Q: What does RPBE give for Ni substituting for Al at the Σ5 (310)[001] symmetric tilt grain boundary in L12 Al3Sc (number of solute atoms per unit GB area = 0.95 nm⁻²) (remark: not checked against measurements)?
A: The segregation energy at the most favourable site relative to the corresponding bulk Al3Sc site, negative if bound is -0.98 eV.